Computed values

linear response in r²SCAN run on Hf5NbN6 (C2/m) finished: total EPC strength = 1.09
linear response in PBEsol run on NbTi₃N₄ (I4/mmm) finished: total EPC strength = 0.96
linear response in PBEsol run on TiNb4MoSn2 (P-4m2) finished: total EPC strength = 1.52
linear response in r²SCAN run on ZrSc₈N₆ (R3̄) finished: total EPC strength = 0.25
linear response in PBEsol run on RhLi₅N₄ (P4/m) finished: total EPC strength = 0.62
linear response in PBEsol run on Al₂GaMoNb₄ (I4/mcm) finished: total EPC strength = 0.78
linear response in r²SCAN run on Mg3B2O2 (R-3m), spin-orbit: if heavy finished: total EPC strength = 0.60
linear response in r²SCAN run on ZnCa₄Si₇ (C2) finished: total EPC strength = 0.39
linear response in r²SCAN run on Pd₂BaP₂ (I4/mmm), spin-orbit: if heavy finished: total EPC strength = 1.68
linear response in r²SCAN run on Mg4BeB7 (P-6m2), spin-orbit: if heavy finished: total EPC strength = 0.81
linear response in r²SCAN run on Ac4As3 (Pm-3m) finished: total EPC strength = 0.24
linear response in r²SCAN run on AlTiB₄ (P6/mmm) finished: total EPC strength = 0.31
linear response in r²SCAN run on Be₄Hf₃C₅ (R3̄m) finished: total EPC strength = 0.20
linear response in r²SCAN run on AlB₂ (I4₁/amd) finished: total EPC strength = 0.39
linear response in r²SCAN run on Ta2Nb4C5N (C2/m) finished: total EPC strength = 0.89
linear response in r²SCAN run on ScNb4MoB12 (P6/mmm), spin-orbit: if heavy finished: total EPC strength = 1.52